HISS run on interstitial H in amorphous Sn-Zn oxide (Sn:Zn = 1:2), mean over samples, Fermi level at the conduction band minimum, against ½H2 (remark: a learned potential made the glass; not checked against measurements) finished: formation energy of the most favorable site in the +1 charge state = -0.83 eV, E_form at the most stable site (q = -1, hydride only for q = -1) = 0.08 eV
binary-encounter-Bethe (BEB) theory on G0W0 levels//ωB97X-D3(BJ) run on gaseous SnCl(NH2), name: amidochlorotin (remark: this method missed its lab check) finished: total electron ionization (EI) cross-section maximum = 10.8 Å²
r2SCAN+rVV10 run on ZrO2:La (Pca2₁, 6.25% cation-site substitution, 1.56% of O sites vacant for charge balance), ε_xx = ε_yy = +1% referred to the polar phase's (001) plane, this phase's own lowest-energy orientation, one SQS realization, Zr30La2O63 finished: V per cation = 34.83 Å3, in-plane film stress, averaged over the two in-plane directions (tensile > 0) = 1.9 GPa
optB88-vdW//rev-vdW-DF2 run on reaction AlH(CH3)2* → AlH(CH3)* + CH3* on Al-terminated γ-TiAl(110) precovered with 3.7 CH3CH(CH3)O per nm², periodic surface cell of 1.37 square nanometres (remark: the same calculation in rev-vdW-DF2 missed its lab check on clean surfaces' barriers; the layer rearranges into a higher form than its reference, and a lower one may exist; the search may have missed a lower arrangement of the layer; the barrier may be far too high, as the top wasn't joined to the reactant; no saddle, as the path falls straight to the products; further bonds break past the saddle) finished: height of the proposed path's energy maximum above the individually adsorbed products = 1.47 eV
RPBE run on GB diffusion of F in bcc W (along the Σ5(210)[001] STGB) (remark: the same calculation in r2SCAN missed its lab check) finished: segregation energy relative to the most stable site in bulk W (negative = favourable) = -3.14 eV
r2SCAN ΔSCF on HSE06+D3(BJ) geometries run on a-HfO2/ML-WSe2, O atom (bonded to 2 Hf at 1.92 to 2.00 Å with an angle of 102°; 3.3 Å from the defect's centre; 1.4 Å into the amorphous HfO2 from the interface) at an O vacancy with added H (charge +1; 1.9 Å into the amorphous HfO2 from the interface) in a stack (remark: atoms' shifts narrowly missed their lab check; one small model of the interface) finished: O 1s core-level shift (CLS) referenced to the same atom in the defect-free cell = 0.14 eV
LAK on r2SCAN geometries run on amorphous In-Ga-Zn oxide (In:Ga:Zn = 5:1:6), Zn atom (neighbours O at 1.93, 1.97 and 2.04 Å; H at 1.71 Å; nearest metal Zn at 2.93 Å; 1.71 Å from the defect) at an O vacancy holding one H (charge -1; as H on metal; the missing O was bonded to 4 Zn; nearest metals Zn at 1.8 Å, Zn at 1.9 Å, Zn at 2.1 Å, Zn at 2.1 Å and Ga at 3.5 Å) (remark: such values missed their lab check; a learned potential made the glass; it may ionize in a larger cell; metals trap two of the electrons, and in HSE06 such forms are almost never as stable as charge +1) finished: nuclear quadrupole coupling constant C_Q of ⁶⁷Zn = -11.4 MHz, quadrupolar asymmetry = 0.79
DFT (r2SCAN) run on hafnium(IV) silicate (HfSiO4) [I41/amd, #141], v_O-Si_Hf pair, charge -1, C1 symmetry, atom: the defect's Si, with 3 O as neighbours finished: single-atom spring constant k_max along the stiffest direction with all other atoms clamped = 21.4 eV/Å², intermediate principal value of the onsite force-constant tensor Φ_ii (all other atoms clamped) = 18.5 eV/Å², lowest eigenvalue of the single-atom Hessian (all other atoms frozen) = 13.5 eV/Å²
LAK on r2SCAN geometries run on a-InZnO (In:Zn = 2:1), O atom (bonded to 3 In and 1 Zn; 3.25 Å from the defect) at interstitial H (charge +1; as a hydroxyl; nearest metals Zn at 2.4 Å, In at 2.6 Å, In at 2.7 Å, In at 2.7 Å and Zn at 3.0 Å) (remark: such values missed their lab check; a learned potential made the glass; includes a lasting rearrangement of the glass) finished: ¹⁷O quadrupole coupling C_Q (eQV_zz/h) = 1.52 MHz
HSE06 on r2SCAN geometries run on a-InGaZnO (In:Ga:Zn = 2:3:1), Ga atom (bonded to 4 O at 1.82 to 1.89 Å) (the lower in coupling of 2 such), quenched, defect-free, sample ID 7 (remark: such values missed their lab check; a learned potential made the glass) finished: NQCC C_Q for Ga-71 = 15.8 MHz
DFT (r2SCAN) run on zinc-blende CdTe [F-43m], Na on Cd's site next to a vacancy of Cd, charge -1 finished: average Bader charge of 2 Cd atoms 5.8 Å from the defect center = 0.61 e, average Bader charge of 2 Cd atoms 6.2 Å from the defect center = 0.59 e, Bader charge on a single Cd atom at 6.8 Å from the defect centre = 0.60 e, Bader charge on a single Cd atom at 7.4 Å from the defect centre = 0.57 e
rev-vdW-DF2 run on reaction Ni(Me-amd)2* → Ni(CH3NC(CH3)NCH2)(Me-amd)* + H* on Ni/Si-terminated NiSi(111) precovered with 1.3 Me-amd per nm², 1.54 nm² cell, Me-amd: N,N'-dimethylacetamidinate (remark: this method missed its lab check on clean surfaces' barriers) finished: reaction barrier measured from the adsorbed reactant = 0.94 eV, E_TS − E(gas-phase reactant) = -3.29 eV, transition-state destabilisation relative to the clean surface, both energies referenced to the gas (positive = less stable) = 0.18 eV
DFT (r2SCAN) run on N diffusion along the Σ7 (321)[-111] symmetric tilt grain boundary in bcc Mo (remark: this method missed its lab check) finished: activation energy for diffusion along [-111] (including any defect formation energy) = 0.44 eV, activation energy for diffusion along [1-45] (including any defect formation energy) = 2.16 eV, activation energy difference relative to bulk diffusion, along the easiest direction = -0.36 eV, lowest grain-boundary diffusion activation energy relative to bulk, including the segregation energy = -2.09 eV
ωB97M-V/SMD//B3LYP-D4 run on aqueous-phase scission of the indium–phosphorus bond in In(OH)2(H2O)-PH2 (a molecular model for InP) by HF, 1 explicit waters added, 1 mol/L etchant, incoming group attaches to the metal first (remark: this method missed its lab check; the metal has fewer neighbors than in many solids, so may react far more easily than its film; the metal may hold too few waters; ωB97M-V's barriers on metals are below measured ones) finished: electronic part (gas phase) of the Gibbs activation barrier at 25 °C = 190.2 kJ/mol, continuum solvation contribution to the Gibbs energy of activation at 25 °C = -75.3 kJ/mol, zero-point vibrational energy (ZPVE) contribution to the Gibbs energy of activation at 25 °C = -19.2 kJ/mol, thermal enthalpy contribution to the Gibbs free energy of activation at 25 °C = 1.2 kJ/mol, −TΔS‡ at 25 °C = -1.2 kJ/mol
optB88-vdW//rev-vdW-DF2 run on reaction Ti(N(CH3)2)3Cp(g) + 2/3 Si3H8(g) → TiSi2(s) + CpH(g) + 3 CH3NCH2(g) + 11/3 H2(g) (remark: this method missed its lab check, putting depositions too far uphill) finished: reaction energy without zero-point or thermal corrections = 4.25 eV, Gibbs reaction energy at 200 °C, all gases at 1 bar each = -0.12 eV, Gibbs reaction energy at 300 °C, all gases at 1 bar each = -0.91 eV, Gibbs reaction energy at 400 °C, all gases at 1 bar each = -1.70 eV
r2SCAN on a learned potential's geometries run on one helium atom introduced into the amorphous Ta4N5 structure, averaged over the simulated samples (remark: a learned potential made the glass) finished: mean jump length a along the easiest percolation path = 2.5 Å
ωB97M-V//r2SCAN+rVV10 run on InAs (110) surface, otherwise clean, reaction Al(CH3)2* → AlCH3* + CH3* (decomposition of an adsorbed fragment; the group's CH3 moves to a surface In atom that is bonded to its site, and its Al atom bonds to a surface As atom that is two bonds from its site) at two bonded surface atoms (In-CH3 and As-Al(CH3)2), 1.57 nm² simulation cell (remark: r2SCAN+rVV10 missed its lab check on barriers; the surface rearranged as it relaxed) finished: E_act, greatest rise from an energy minimum to a first-order saddle point = 0.94 eV, E_a,rev = 0.27 eV
r2SCAN+rVV10 run on one O atom on suspended monolayer hexagonal BN with a tetravacancy of one N and its three bonded neighbours, permeation TS (remark: bonds of the sheet break open) finished: frozen-sheet ν̃_harm of the highest guest mode = 804 cm⁻¹, 2nd highest harmonic vibrational frequency of the guest (sheet fixed) = 718 cm⁻¹
r2SCAN ΔSCF run on monoclinic hafnium(IV) oxide [P21/c, #14], Li_i-Sc_Hf pair, charge 0, atom: O with 2 Hf at 2.05 to 2.12 Å, 1 Li at 2.09 Å and 1 Sc at 2.12 Å, 2.1 Å from the defect (remark: such values missed their lab check) finished: O 1s BE shift referenced to the same crystallographic site in the pristine host = -0.23 eV, O 1s BE shift referenced to the mean over O sites in the pristine host = -0.47 eV, initial-state component of the oxygen 1s XPS chemical shift, referenced to the same crystallographic site in the defect-free host = -0.21 eV, final-state contribution to the O 1s core-level shift relative to the same site in the perfect crystal = -0.02 eV
PW6B95-D3(BJ)//ωB97X-D3(BJ) run on homogeneous gas reaction in which Mo(C6H6)(CO)2 oxidatively adds HCl to afford MoH(C6H6)Cl(CO)2 (remark: the same calculation in ωB97M-V missed its lab check on transition metals' reaction enthalpies; the path may end in a higher isomer of the product) finished: H(products) − H(reactants) at 298 K = -146.6 kJ/mol
HSE06 on r2SCAN geometries run on initially bare Ge(100), with buckled dimers (p(2×2)), then modified (added O: 1.6 per nm²), recoil ejection of O from the surface, kick along the outward normal to the O atom, which has 2 O-Ge bonds to the surface and lies 0.10 Å below the highest atom, 1.28 nm² cell at 0 K (remark: the same calculation in r2SCAN missed its lab check on differences between elements' cohesive energies) finished: unrelaxed removal energy of neutral O (all atoms fixed) = 5.95 eV
r2SCAN molecular dynamics run on (0001) surface of 4H-SiC with every top-layer Si capped by a single H, recoil ejection of SiH from the surface, kick 25° from the outward normal at a random open azimuth to the group SiH as a whole, which has 3 Si-C bonds to the surface and whose Si lies 1.49 Å below the highest atom, 0.98 nm² cell at 0 K, one trajectory after a recoil of 14.91 eV finished: PE gain (t = 83.75 fs) = 10.76 eV, PE gain (t = 103.76 fs) = 10.92 eV
r2SCAN+rVV10 run on β-Si3N4(0001) with 6.0 NH2 and 6.0 NH per nm², band of the antisymmetric Si-N stretch of NH bonded to two Si (one mode per cell) at the reacting site after the step N-H* + Hf(NMe2)4 → N-Hf(NMe2)3* + HNMe2, 1.5 nm² cell (remark: such values missed their lab check in r2SCAN+rVV10; the product may have lower forms) finished: ω_harm = 929 cm⁻¹
DD-RSH-CAM run on rhombohedral dibismuth tritelluride, point defect Zn_i (remark: a further charge may be stable; a lower state may be missing; this method missed its lab check) finished: most positive stable charge = 2 e, minimum stable charge state = 0.00 e
hybrid DFT (HSE06) run on polar orthorhombic (Pca21) HfO2 with Pr on 18.8% of the cation sites and compensating vacancies on 4.69% of the O sites, stress-free, one quasi-random Hf26Pr6O61 cell (remark: the polar phase is strongly distorted) finished: ⟨ε^S⟩, static relative permittivity = 23.3, long-axis (a) static dielectric constant, strain-clamped = 21.6, clamped static relative permittivity along b = 23.9, κ along the polar axis c (static, fixed strain) = 24.3
DFT (PBEsol) run on OH-terminated α-cristobalite SiO2(101) with 4.9 single Si-OH groups per nm², band of the Mo-Cl stretch of Cl bonded to Mo (one mode per cell) at the reacting site after the step O-MoCl4* + H2O → O-MoCl3(OH)* + HCl (earlier: MoCl5 binds at O-H and loses Cl as HCl), slab model with a cell area of 1.6 nm² (remark: not checked against measurements; the product may have lower forms; less sure, as it couples to atoms that were held) finished: IR band intensity per simulation cell (electric field along the surface normal) = 28 km/mol
DFT (r2SCAN) run on tetragonal (P42/nmc) Hf0.5Zr0.5O2 with Y on 12.5% of the cation sites and compensating vacancies on 3.12% of the O sites, clamped to the polar phase's (001) plane at 0% biaxial strain, in its own lowest orientation, one quasi-random Hf14Zr14Y4O62 cell (remark: the same calculation in r2SCAN+rVV10 missed its lab check; the tetragonal cell is distorted, and is tetragonal only on average) finished: energy relative to the polar orthorhombic Pca2_1 film = 10.6 meV per formula unit
optB88-vdW//rev-vdW-DF2 run on CH3N(CH3)CH2CHN(CH3)CH3* → CH3N(CH3)CHCH2* + N(CH3)2* on Al-terminated NiAl(100) (remark: not checked against measurements) finished: reaction energy relative to isolated adsorbed species, without coadsorbate interactions = -1.55 eV
ωB97M-V/SMD//B3LYP-D4 run on aqueous-phase scission of the titanium–oxygen bond in Ti(OH)3-OTi(OH)3 (a molecular model for TiO2) by HF, with 6 extra explicit water molecules and 1 M etchant, route where the new group first attaches to the metal (remark: this method missed its lab check; the change with temperature is unreliable; the metal has fewer neighbors than in many solids, so may react far more easily than its film; the metal may hold too few waters; ωB97M-V's barriers on metals are below measured ones; forms with a further bridge, which can be much lower, were left out) finished: Gibbs free energy of activation ΔG‡ at 80 °C for the greatest climb from the reactants or any previously reached minimum = 39.6 kJ/mol, base-10 logarithm of the per-bond Eyring rate in s⁻¹ at 80 °C and an etchant concentration of 1 mol L⁻¹ = 7.0
LAK on r2SCAN geometries run on a-InGaZnO (In:Ga:Zn = 1:2:1), Ga atom (bonded to 5 O; 3.19 Å from the defect) at interstitial H (charge -1; as H on metal; nearest metals Ga at 1.5 Å, Zn at 2.3 Å, Ga at 3.1 Å, Ga at 3.2 Å and Ga at 3.2 Å) (remark: such values missed their lab check; a learned potential made the glass; usually not the lowest form at this charge; the sign means little, as η is near 1) finished: NQCC C_Q for Ga-71 = -10.0 MHz
DFT (r2SCAN) run on a-InGaZnO (In:Ga:Zn = 3:1:1), O atom (bonded to 2 In, 1 Ga and 1 Zn; 3.07 Å from the defect) at an O vacancy (charge +2; the missing O was bonded to 3 In and 1 Zn; nearest metals In at 2.5 Å, In at 2.6 Å, Zn at 2.7 Å, In at 2.9 Å and In at 3.4 Å) (remark: such values missed their lab check; a learned potential made the glass) finished: ¹⁷O quadrupole coupling C_Q (eQV_zz/h) = 2.13 MHz, quadrupolar asymmetry = 0.82
HISS run on carbon substituting for oxygen together with added fluorine near the amorphous Al2O3/amorphous InGaZnO4 interface, d_int = 1.2 Å (in a-InGaZnO4, from interface #1) (remark: one site in one model; one charge is only metastable; the glass itself may hold the carrier; the defect moves or rebonds away from this site; includes a wider rearrangement of the stack; its depth differs with its charge; the same calculation in HSE06 missed its lab check) finished: (+1/0) charge transition level above the VBM of amorphous InGaZnO4 = 3.60 eV